Calculated properties

* GaGeKS3Se in P1: HSE06 longitudinal sound speed in the polycrystalline material 3.644 km s⁻¹, shear sound speed (polycrystalline) 2.064 km s⁻¹, elastic-constant Debye temperature TD 226.8 K
* Ca2GeO6Si in Fm-3m: MACE-MPA-0 (machine-learned potential) bulk modulus B 179 GPa
* HfSe2 in R-3m, P = 2 GPa: HSE06+D3 cell volume per atom 24.4 A^3/atom
* Cd2NaSScSe3 in Cm: PBEsol calculated band gap Eg 1.61 eV